## 3C-SiC:Ga (F-43m, [Ga] = 1.8×10²¹ cm⁻³, 3.7% of C sites), periodic neutral impurities, r2SCAN lattice of the undoped host, spin-orbit coupling neglected
HSE06 on r2SCAN geometries results
remark: not checked against measurements; the valence band edge is ill-defined
calculated mean energy of the second-lowest minority-spin Ga p level in the gap (above the valence band edge): 1.76 eV
calculated bottom of the second-lowest minority-spin Ga p level in the gap (above the valence band edge): 1.76 eV
calculated top of the second-lowest minority-spin Ga p level in the gap (above the valence band edge): 1.76 eV
filling of the second-lowest minority-spin Ga p level in the gap: 38 %
share on Ga of the second-lowest minority-spin Ga p level in the gap: 31 %